{"formula": "ZnBe3ReN5", "sg": "P21", "xc": "r2SCAN+rVV10", "ΔHf [eV atom⁻¹]": -0.65}
{"formula": "BeSc2Si2", "sg": "P4/mbm", "xc": "GGA-PBE", "volume [A^3/atom]": 16.3}
{"formula": "Fe2CdSe4", "sg": "P222", "xc": "r2SCAN+rVV10", "volume [A^3/atom]": 26.0}
{"formula": "Ru2LaKO6", "sg": "R32", "xc": "r²SCAN", "E(lowest non-FM order) − E(FM) [meV per magnetic atom]": 60}